Simulation summary

Calculations on a neutral Y monovacancy in Y₃InC (Pm-3m) (Y-rich) with DFT (r2SCAN) yield a formation enthalpy of 3.97 eV.

With DFT (r2SCAN), we obtain for a neutral Sn monovacancy in Zr₅Sn₄ (P6₃/mcm) (site 2b at 0 0 0, Sn-rich) a formation enthalpy of 0.88 eV.